With GGA-PBEsol, we obtain for randomly distributed substitutional Ti on Al sites in Al₃Ti in I4/mmm (D0₂₂ structure, 6.2 defects per 100 lattice sites, i.e. 8% of the Al sublattice) a shortest distance from Ti to the nearest Ti of 2.68 Å, a shortest distance from Ti to the nearest Al of 2.65 Å and a shortest distance from Al to the nearest Al of 2.68 Å.

Calculations on randomly placed Si atoms on Ti sites in TiSi in Pnma (12.0 per 100 lattice sites, or 24% of the Ti sites) with GGA-PBEsol (remark: the lattice partly rebuilt itself on relaxing) yield a shortest distance from Ti to the nearest Ti of 2.89 Å, a shortest distance from Ti to the nearest Si of 2.44 Å and a shortest distance from Si to the nearest Si of 2.27 Å.

With GGA-PBEsol, we obtain for randomly placed Ti vacancies in TiAl in P4/mmm (5.9 per 100 lattice sites, or 12% of the Ti sites) (remark: a cell changed shape, which a film might not allow) a shortest distance from Ti to the nearest Ti of 2.71 Å, a shortest distance from Ti to the nearest Al of 2.69 Å and a shortest distance from Al to the nearest Al of 2.72 Å.

With GGA-PBEsol, we obtain for randomly distributed substitutional Ti on Hf sites in HfN in Fm-3m (24% of Hf sites, equivalent to 12.0 per 100 total lattice sites) a shortest distance from Ti to the nearest Ti of 2.98 Å, a shortest distance from Ti to the nearest Hf of 3.02 Å, a shortest distance from Ti to the nearest N of 2.10 Å, a shortest distance from Hf to the nearest Hf of 3.06 Å, a shortest distance from Hf to the nearest N of 2.14 Å and a shortest distance from N to the nearest N of 3.04 Å.